Computed values

1. Be2GeSiP4 (I-4): r2SCAN+rVV10 ρ 2.97 g/cc, ΔE vs. competing phases 0 meV per atom, cohesive energy 4.25 eV/atom
2. Cu4Zn3Ga2 (P4/mmm): r2SCAN+rVV10 compression modulus 124 GPa
3. BaHf₄N₆ (Cmcm): DFT-HSE06 calculated electronic band gap 1.2 eV
4. Cu4O(PO4)2 (P-1): DFT-r2SCAN net magnetic moment μ 0.0 μ_B/atom
5. Hg2Cd3SeS4 (I-4m2), Li on Cd's site: a hydrogen-like model (on r2SCAN+rVV10's band mass) (remark: a hydrogen-like estimate) acceptor energy level E_A measured from the top of the valence band 0.05 eV, distance of the deepest charge transition level from the closer band edge 0.05 eV
6. ZnCN₂ (zinc carbodiimide) (I4̄2d): r2SCAN+rVV10, without spin-orbit coupling, averaged at 300 K, over all directions direction-averaged hole mass 2.14 m_e
7. NdPd₃Si₂ (C2/m): DFT-r2SCAN elastic shear modulus 56 GPa, modulus of elasticity in tension 149 GPa
8. Pd₁₃Ga₅ (C2/m): DFT-r2SCAN elastic shear modulus 53 GPa, modulus of elasticity in tension 144 GPa
9. B2 NiGa (Pm-3m), (221) surface, no spin: DFT-r2SCAN workfunction 4.7 eV
10. (0001)-oriented DyPt₄In₄ surface (P6₃/mmc), slab: large: the study of adsorption in BEEF-vdW (on RPBE's structures) BEEF-vdW ensemble uncertainty in the C adsorption energy 0.27 eV, BEEF-vdW uncertainty in the adsorption energy of CH₃ 0.16 eV, BEEF-vdW error estimate for the adsorption energy of C relative to that of CH₃ 0.23 eV
11. La₃Si₄ (Immm): DFT-r2SCAN (remark: the magnetic order is undecided) net magnetic moment μ 0.1 μ_B/atom
12. AgMg₂InS₄ (Pmn2₁): DFT-r2SCAN ρ 3.51 g/cc, ΔE vs. competing phases 14 meV per atom, cohesive energy 3.68 eV/atom
13. (112̄2)-oriented Sc₃Zr₂Sb₃ surface (P6₃/mcm): DFT-r2SCAN surface energy σ 1.2 J/m^2
14. (101̄7)-oriented KGdS₂ surface (R3̄m): DFT-r2SCAN surface energy σ 0.5 J/m^2
15. orthorhombic calcium zirconium trioxide (Pnma): r2SCAN+rVV10 net magnetic moment μ 0.0 μ_B/atom
16. Fe₅Al₆ (Immm): DFT-r2SCAN RMS Fermi velocity v_F,rms 2.54 10⁵ m/s, a-axis plasma frequency 2.85 eV, plasma frequency ω_p along b 1.62 eV, intraband plasma frequency for c-axis polarisation 1.94 eV
17. (101̄0)-oriented Hf₂SnN MAX phase surface: DFT-PBEsol workfunction 3.4 eV
18. Li₇TaO₆ (R3): DFT-HSE06 calculated electronic band gap 6.1 eV
19. PtCd2In (P63/mmc): r2SCAN+rVV10 elastic shear modulus 34 GPa, modulus of elasticity in tension 92 GPa
20. NaInCl₄ (sodium tetrachloroindate) (C2/m): r2SCAN+rVV10 ρ 3.07 g/cc, ΔE vs. competing phases 18 meV per atom, cohesive energy 3.18 eV/atom
21. Co₈RuGe₈Te₇ (P1): r2SCANh ρ 8.16 g/cc, ΔE vs. competing phases 215 meV per atom
22. (101̄1)-oriented hexagonal zirconium(II) oxide surface, slab: large: DFT-r2SCAN E_ad of H using r²SCAN -0.898 eV
23. (101)-oriented Zr₃TaSi₂ surface (Fmm2): DFT-r2SCAN surface energy σ 2.3 J/m^2
24. TiCd₅ (Cmmm): DFT-r2SCAN elastic shear modulus 30 GPa, modulus of elasticity in tension 78 GPa
25. Sr₂AsBr (R3̄m): r2SCANh calculated lowest direct bandgap 2.30 eV, calculated E_gap with SO coupling 2.20 eV, ρ 4.12 g/cc, ΔE vs. competing phases -39 meV per atom
26. Zr₄Co₇Ga₆ (Im3̄m): DFT-r2SCAN volume 15 Å³/atom
27. Ga₂BiAs (P4̄m2): r2SCAN+rVV10 ΔH_f -0.2 eV/atom
28. Cs₃AlTe₃ (P2₁/c): DFT-HSE06 calculated electronic band gap 3.0 eV
29. Zr₃InN (Cmcm): DFT-r2SCAN compression modulus 135 GPa
30. Ag₄Ta₇VF₄₈ (P1): DFT-HSE06 calculated electronic band gap 3.2 eV
31. (110)-oriented Co₂MnSn surface (Fm3̄m): RPBE H adsorption energy (RPBE) -0.691 eV
32. (100)-oriented Zn₁₆Be₁₆Te₃₁S surface (Imm2): DFT-r2SCAN surface energy σ 0.5 J/m^2